Simulation summary

Formula  Symmetry  Method  Result
Sr3Ir2Ga4  C2/m  DFT (r2SCAN)  bare intraband plasma frequency ħω_p 2.71 eV; lowest bare plasma energy over all polarisations 1.66 eV; position of the lowest plasmon resonance 11.90 eV; quasi-static Q_LSPR (−ε1/ε2) at 633 nm 0.00; percentage of solar radiation absorbed by an opaque slab 47 %; daylight transmission at 10 nm thickness 30 %
HfP2Yb  R-3m  DFT (r2SCAN)  Yb 5d contribution to N(EF) in states per eV per Yb atom 0.089; Yb 4f contribution to N(EF) in states per eV per Yb atom 1.06; Hf 5d contribution to N(EF) in states per eV per Hf atom 0.15; P 3p contribution to N(EF) in states per eV per P atom 0.12
MnMoPd4  P4/mmm  DFT (r2SCAN)  Mo 4d orbital occupancy per atom 5.1; occupied Mo 4d band center relative to the Fermi level -2.73 eV; Mn 3d orbital occupancy per atom 5.4; occupied Mn 3d band center relative to the Fermi level -3.31 eV; Pd 4d orbital occupancy per atom 9.3; occupied Pd 4d band center relative to the Fermi level -3.11 eV
HfP2Sr  R-3m  DFT (r2SCAN)  K0 83 GPa
AlF6La  Fm-3m  DFT (r2SCAN)  G-modulus 32.5 GPa; elastic modulus (E) 86.7 GPa; Poisson's ratio ν 0.33; density 3.27 g/cm³; bulk modulus under hydrostatic loading 87.0 GPa; elastic anisotropy (universal index) 7.0
RhRuTaZn  F-43m  DFT (r2SCAN)  bare intraband plasma frequency ħω_p 1.85 eV; position of the lowest plasmon resonance 15.87 eV; percentage of solar radiation absorbed by an opaque slab 46 %; daylight transmission at 10 nm thickness 20 %; mean ε2 over 800–2500 nm (interband only, no Drude term) 31
Al11La3  Immm  DFT (r2SCAN)  ε′(633 nm) -7.3; imaginary part of the dielectric constant at a wavelength of 633 nm 27
C13H17BrO5S  P21  r2SCAN+rVV10  electron effective mass along the b axis 3.4 m_e; electron effective mass at 19° from the c axis 33 m_e
Sr2Mg3In2  C2/m  DFT (r2SCAN)  maximum ρλ over the transport axes 30.8 ×10⁻¹⁶ Ω m²; spin polarisation of the current 10 %
CaCsF7Hf  Cmcm  DFT (r2SCAN)  electron effective mass along [001] 1.2 m_e; electron effective mass along the b axis 1.4 m_e; me*[100] 1.4 m_e
Fe2GaRh  F-43m  DFT (r2SCAN)  relative change in magnetic moment per unit volumetric strain, (dM/M)/(dV/V) 1.02; bulk modulus under hydrostatic loading 173 GPa
Al2AmS4  Cccm  DFT (r2SCAN)  ΔHf -1.57 eV atom⁻¹
Cl4HRbTl2  Fmm2  hybrid DFT (HSE06)  computed minimum direct energy gap 3.52 eV; computed Eg^SOC 3.25 eV; computed lowest direct bandgap including spin-orbit interaction 3.25 eV
Au3Cu2Ga  Cmmm  DFT (r2SCAN)  ε″ (interband, 0.5 eV) 83; ε″ (interband, 0.75 eV) 31; ε″ (interband, 1 eV) 13; ε″ (interband, 1.25 eV) 7.2; ε″ (interband, 1.5 eV) 5.5; ε″ (interband, 2 eV) 5.0
Hg3Tl4S2  C2/m  r2SCAN+rVV10  mean Bader charge on mercury atoms -0.05 e; mean Bader charge on thallium atoms 0.49 e; mean Bader charge on sulfur atoms -0.91 e
MgZn5Zr6  Immm  DFT (r2SCAN)  reflectance at 450 nm 56 %; reflectance at 550 nm 57 %; reflectance at 633 nm 57 %; reflectance at 650 nm 56 %
CeNaSTe  R3m  r2SCAN+rVV10  electron effective mass 19.00 m_e
C4Ca3Ni  C2/m  DFT (r2SCAN)  bare intraband plasma frequency ħω_p 2.96 eV; lowest bare plasma energy over all polarisations 2.32 eV; position of the lowest plasmon resonance 4.07 eV; optical transparency window width ΔE above the plasmon 0.00 eV; percentage of solar radiation absorbed by an opaque slab 64 %; daylight transmission at 10 nm thickness 56 %
Cs5Se5U  C2/m  r2SCAN+rVV10  mean atomic volume 39.2 Å3/atom
AlB4Hf3  Pmmm  DFT (r2SCAN)  plasma frequency ωp 3.57 eV; r.m.s. Fermi speed 4.71 ×10⁵ m/s; figure of merit ρ0λ 19.7 ×10⁻¹⁶ Ω m²; minimum plasma frequency 3.06 eV; maximum plasma frequency 3.84 eV; ρλ along the most favorable axis 17.0 ×10⁻¹⁶ Ω m²
Rb2Zn3AcF12  R-3m  DFT (r2SCAN)  site-projected magnetic moment of Zn 0.12 Bohr magnetons
Y(HSO4)3·H2O  P-1  DFT (r2SCAN)  bulk-to-shear modulus ratio 1.30; vl 4.43 km s⁻¹; transverse elastic wave velocity vt 2.73 km s⁻¹; vm 3.01 km s⁻¹; characteristic Debye temperature Θ 400 K; glass limit of κ_lat 1.1 W/(m K)
Al3CoCuNiZr3  P-6  DFT (r2SCAN)  Zr 4d orbital occupancy per atom 3.1; occupied Zr 4d band center relative to the Fermi level -2.25 eV; Co 3d orbital occupancy per atom 7.9; occupied Co 3d band center relative to the Fermi level -2.04 eV; Ni 3d orbital occupancy per atom 8.9; occupied Ni 3d band center relative to the Fermi level -2.36 eV
La2P3  R-3m  DFT (r2SCAN)  density of states at the Fermi level 0.24 per eV per atom
AcBaN4Tc  P21/m  DFT (r2SCAN)  me* (DOS) 1.6 m_e; NC (300 K) 4.9e+19 per cm³; CB1–CB2 separation 0.62 eV; hole effective mass 4.2 m_e; m*_DOS,h 12 m_e; effective density of states at the valence band edge at 300 K 1e+21 per cm³
Br8Cu2Mn  P-1  hybrid DFT (HSE06)  computed minimum direct energy gap 1.53 eV
MoTe2  P63mc  r2SCAN+rVV10 shifted to the HSE06 gap  computed E_onset − Eg 0.15 eV; threshold energy for direct absorption of 10 per micrometer 1.50 eV; direct absorption coefficient at 589 nm 31 per μm; η_max of an ideal 0.5 μm thick solar cell (direct transitions only) 28.5 %
Sc5ZrNi6  Cmmm  DFT (r2SCAN)  ε″ (interband, 0.5 eV) 20; ε″ (interband, 0.75 eV) 15; ε″ (interband, 1 eV) 17; ε″ (interband, 1.25 eV) 11; ε″ (interband, 1.5 eV) 7.7; ε″ (interband, 2 eV) 7.9
FKNb2O6Sr  Immm  DFT (r2SCAN)  F 2p orbital occupancy per atom 5.7; centroid of the occupied F 2p PDOS (E_VBM = 0) -4.16 eV
C5Cl5N  Pc  r2SCAN+rVV10  closest C–N contact distance 1.32 Å; C–C nearest-neighbor distance 1.40 Å; closest C–Cl contact distance 1.70 Å
NaCaBrCl2  P21/m  r2SCAN+rVV10  computed band gap Eg 5.15 eV
F6Hg3SnTe2  P-3m1  r2SCAN+rVV10  mean atomic volume 21.0 Å3/atom